Computed values

orthorhombic Ca3VN3 (space group Cmcm, #63)
functional: HSE06
calculated smallest direct band-gap energy E_g,dir: 1.88 eV

monoclinic SrLaMnNbO6 (space group Pc, #7)
functional: HSE06
calculated smallest direct band-gap energy E_g,dir: 3.32 eV

tetragonal Ca2MnO4 (space group I4_1/acd, #142)
functional: r2SCAN
calculated smallest direct band-gap energy E_g,dir: 1.49 eV

rhombohedral Mg3Al2Se6 (space group R-3m, #166)
functional: HSE06
calculated smallest direct band-gap energy E_g,dir: 2.14 eV
calculated E_gap with SO coupling: 2.00 eV
calculated density: 3.84 g/cm³
E_hull (compound itself excluded from the hull): 23 meV atom⁻¹

hexagonal LiSnP (space group P6_3mc, #186)
functional: HSE06
calculated smallest direct band-gap energy E_g,dir: 2.13 eV
calculated E_gap with SO coupling: 1.10 eV

In6WO12 (space group R-3)
functional: HSE06
calculated smallest direct band-gap energy E_g,dir: 3.78 eV
calculated density: 7.58 g/cm³
E_hull (compound itself excluded from the hull): 30 meV atom⁻¹

AlVO4 (space group P-1)
functional: HSE06
calculated smallest direct band-gap energy E_g,dir: 4.76 eV

rhombohedral BiInSe3 (space group R3m, #160)
functional: HSE06
calculated smallest direct band-gap energy E_g,dir: 1.27 eV